[MACE-MPA-0 (machine-learned potential)] ordered InGa0.5Al0.5O3 (Cm), (001) plane strained biaxially by +2%: volume = 12.6 Å^3/atom